PBEsol gives the (112) facet of TiNbRu4Ga2 [#123] a surface energy of 2.50 J/m2. r2SCAN gives the (010) facet of TlTa3O8F2 [#65] a surface energy of 1.48 J/m2. r2SCAN predicts that the (012) facet of Cs2WO3(TeO3) [#62] has a surface energy of 0.28 J/m2. r2SCAN gives the (001) surface of K2HgZn2SiTe6 [C2/c] a surface energy of 0.17 J/m2. r2SCAN predicts that the (11-1) facet of Ca3HfSi2O9 [#14] (remark: perhaps lowered by a distortion) has a surface energy of 1.20 J/m2. r²SCAN+rVV10 gives the (010) surface of C14H24 [C2/m] a surface energy of 0.07 J/m2. r2SCAN gives the (321) facet of Ir3Ge7 [#229] a surface energy of 1.04 J/m2. r²SCAN+rVV10 predicts that the (310) facet of Mg3VS4 [#221] has a surface energy of 0.90 J/m2. r²SCAN+rVV10 gives the (20-1) facet of RbVCl6 [#15] a surface energy of 0.22 J/m2. r2SCAN predicts that the (011) facet of Hf2O [#58] has a surface energy of 1.91 J/m2. r2SCAN gives the (100) facet of Ti2Sn3O10 [#29] a surface energy of 1.38 J/m2. PBEsol predicts that the (221) facet of Li4Mg4Pt3AuIn4 [#215] has a surface energy of 1.09 J/m2. r²SCAN+D4 predicts that the (0001) facet of 1T-GeTe2 has a surface energy of 0.15 J/m2. r2SCAN gives the (010) facet of Ga3AlN4 [#31] a surface energy of 1.89 J/m2. r²SCAN+rVV10 gives the (101) facet of SrCaIn4Sb2As2 [#11] a surface energy of 0.73 J/m2. r²SCAN+rVV10 gives the (210) facet of CsSbCl3 [#221] a surface energy of 0.08 J/m2. PBEsol predicts that the (310) facet of Dy3PbB [#221] has a surface energy of 1.38 J/m2. PBEsol gives the (21-30) facet of Zr5CoSb3 [#193] (spin-restricted) a surface energy of 1.42 J/m2. r²SCAN+rVV10 gives the (100) facet of Rb2BrCl5 [#11] a surface energy of 0.22 J/m2. PBEsol gives the (111) facet of Ni12B3P [#6] (spin-restricted) a surface energy of 2.49 J/m2. r2SCAN gives the (110) facet of SrCu4Zn2 [#14] a surface energy of 0.94 J/m2. r2SCAN predicts that the (0001) facet of BaAg9 [#162] has a surface energy of 0.59 J/m2. r2SCAN gives the (010) facet of ReRuOs [#63] a surface energy of 3.09 J/m2. r2SCAN predicts that the (110) facet of pyrochlore Sm2Zr2O7 has a surface energy of 1.40 J/m2. r2SCAN predicts that the (100) facet of HoNiC2 [#38] (spin-restricted) has a surface energy of 1.94 J/m2. r²SCAN+rVV10 predicts that the (011) surface of Pt3Zn2Ga [Pmmm] has a surface energy of 1.51 J/m2. r2SCAN predicts that the (01-15) facet of LuTi2B4C [#166] has a surface energy of 2.77 J/m2. PBEsol gives the (11-21) facet of Be7SnTe8 [#156] a surface energy of 0.46 J/m2. r2SCAN predicts that the (113) facet of SrAu2Sn2 [#129] has a surface energy of 0.69 J/m2. r2SCAN predicts that the (110) facet of half-Heusler HfIrSb [#216] has a surface energy of 1.80 J/m2. r2SCAN predicts that the (0001) facet of Si11As4 [#164] has a surface energy of 0.03 J/m2. r²SCAN+rVV10 gives the (201) surface of NaCa2Lu2AsSe2S2 [C2/m] a surface energy of 0.80 J/m2.